Computed values

[r2SCAN+rVV10] cubic La₆Sn₂NF (Fm3̄m, #225): reflectivity at 450 nm = 42 %, reflectivity at 550 nm = 48 %, reflectivity at 633 nm = 52 %, reflectivity at 650 nm = 51 %
[r2SCAN meta-GGA] tetragonal CaLa₁₂In₃ (P4/mmm, #123): bulk modulus B0 = 30 GPa
[r2SCAN+rVV10] monoclinic RbTl₂ClF₂ (P2₁/m, #11): convex hull distance ΔE_hull = 42 meV atom⁻¹, energy of cohesion = 3.41 eV/atom, density ρ = 6.06 g cm⁻³, E_form (SOC) = -1.926 eV/atom
[r2SCAN+rVV10] monoclinic C₆H₈CoO₄ (P2/c, #13): largest sphere-integrated spin magnetisation = 2.44 μB, energy of the lowest competing magnetic order relative to the lowest altermagnetic order = -1.6 meV per magnetic atom